Calculated properties

We ran HSE06 on r2SCAN geometries on an O atom (bonded to 1 Ga and 2 Zn; to 1 Ga and 3 Zn without the defect; 2.63 Å from the defect) at an O vacancy holding one H (charge -1; as H on metal; the missing O was bonded to 2 Ga and 2 Zn; nearest metals Zn at 1.3 Å, Zn at 1.6 Å, Ga at 2.3 Å, In at 2.8 Å and Ga at 3.2 Å) in a-InGaZnO4 cooled at a rate of 3 × 10¹² K/s (remark: such values missed their lab check; a learned potential made the glass; it may ionize in a larger cell; metals trap two of the electrons, and in HSE06 such forms are almost never as stable as charge +1) and found that its quadrupole coupling C_Q of ¹⁷O is -3.37 MHz.